Simulation summary

At the rev-vdW-DF2 level, solid Hg(S2CNMe2)2 (molecular crystal, sp. gr. C2/c, Z(primitive) = 2) shows an average length of the Hg–S bonds of 2.422 angstrom, an intermolecular d_min(S···H) of 2.69 angstrom, an intermolecular d_min(S···C) of 3.43 angstrom, a nearest S–S distance between neighbouring molecules of 3.65 angstrom and an intermolecular d_min(Hg···S) of 3.31 angstrom.